Formula  Symmetry  System  Method  Remark  Result
niobium arsenide  I4₁md  freestanding 1.77-nm-thick (001)-oriented thin film, 12 atomic layers thick, inequivalent surfaces, Nb-terminated top covered by an ordered fluorine overlayer at 8.3 atoms nm⁻², T = 300 K, current ∥ the more conductive in-plane ⟨100⟩ axis  PBEsol + non-self-consistent spin-orbit coupling on rescaled r2SCAN geometries  not checked against measurements  ballistic Landauer conductance per width 7.98 G₀/nm; G_ballistic/A 0.353 ×10¹⁵ S/m²; ratio of ballistic conductance per cross-sectional area to that of the bulk 7.60; bulk-normalized conductivity (CRTA, same τ as bulk) 6.48
α-AlF₃(011̄2) carrying one AlF₃ adspecies  -  reaction Al* + 3 F* + 3 HI(g) → AlI3(g) + 3 HF(g) at the added Al atom (originally bonded to 5 F), simulation cell with a 1.92 nm² cross-section parallel to the surface  ωB97M-V//r2SCAN+rVV10  r2SCAN+rVV10 missed its lab check on which materials etch  overall reaction energy per atom removed 4.28 eV
oxygen vacancy (V_O) in amorphous indium gallium zinc oxide with In:Ga:Zn = 2:1:1  -  mean over sites, Fermi level at the conduction band minimum, against ½O₂  HISS  a learned potential made the glass; not checked against measurements; some of its traps are shallow in r2SCAN, and may ionise in a larger cell  E^f (q = 0) 3.91 eV
amorphous Si₂N₂O surface terminated with 1.7 NH₂, 3.4 OH and 3.4 NH groups per nm²  -  reaction O-[C3H9Si]* + MoCl5 → O-MoCl4* + [C3H9Si]Cl at a full inhibitor layer of (dimethylamino)trimethylsilane (bound by SiMe3(NMe2) + H* → SiC3H9* + C2H7N; 2.5 per nm²), 1.18 nm² periodic slab, gas held at 10 Pa  transition-state theory on optB88-vdW//r2SCAN+rVV10  not checked against measurements; from a constrained structure, not a true saddle; its edge-sharing tetrahedra may be unusually reactive; one patch of a glass that a learned potential made; the slab has a lower form; with estimated vibrations  log₁₀ of the net reaction rate per surface site (s⁻¹) at 250 °C, side reactions ignored -15.9; log₁₀ of the net reaction rate per surface site (s⁻¹) at 400 °C, side reactions ignored -13.1; log₁₀ of the net reaction rate per surface site (s⁻¹) at 550 °C, side reactions ignored -11.2
nitrogen incorporated in place of oxygen in an amorphous oxide of In, Ga and Zn in the atomic ratio 3:2:1  -  on a threefold O site with Ga (1.86, 1.95 Å) and In (2.15 Å) neighbors in the defect-free host, Fermi energy at the conduction band edge, with respect to ½N₂ and ½O₂  HISS  a learned potential made the glass; not checked against measurements, and a related check on crystals missed; a single hole may be bound too weakly; one site in one model  E^f (q = 0) 4.40 eV
gas-phase dissociative ionization e⁻ + SnH(OMe) → SnH + OCH3⁺ (rearranged) + 2 e⁻  -  -  ωB97M-V//ωB97X-D3(BJ)  not checked against measurements  thermodynamic threshold energy at 0 K 10.39 eV
reaction of SiH(SiH₃)₂-SiH₃ (a silicon cluster model) with H₃O⁺ in water that hydrolyzes the Si–Si bond  -  1 M etchant, +3 explicit H2O, direct reaction, no adduct formed  LC-ωPBE-D3(BJ)/SMD//B3LYP-D4  this method missed its lab check; the change with temperature is unreliable; probably too high, as the hydronium must stay beside the bond  per-bond log10 TST rate (rate in s⁻¹) for 1 M etchant at T = 80 °C -18.2; per-bond log10 TST rate (rate in s⁻¹) for 1 M etchant at T = 160 °C -14.3
the gas-phase reaction GaH2(nPr) → GaH2 + nPr  -  -  ωB97M(2)//PBE0-D3(BJ)  not checked against measurements  BDE at 298 K 305.5 kJ/mol